Simulation summary

- La4In2O9 (P21/c): r2SCAN density 5.84 g/cm³, energy above competing phases 84 meV/atom, cohesive energy 6.08 eV/atom
- RbNaNb<sub>2</sub>Se<sub>4</sub> (P-3m1, trigonal): r2SCAN+rVV10 density 5.78 g/cm³, cohesive energy 4.47 eV/atom
- Fe<sub>4</sub>O<sub>3</sub>F<sub>5</sub> (Cmcm, orthorhombic): r2SCAN+U density 4.50 g/cm³, energy above competing phases 38 meV/atom
- V<sub>2</sub>W<sub>3</sub>Si<sub>3</sub>C (P6<sub>3</sub>/mcm, hexagonal): r2SCAN density 10.90 g/cm³, energy above competing phases 89 meV/atom, cohesive energy 6.41 eV/atom, states at Fermi level 0.43 per eV per atom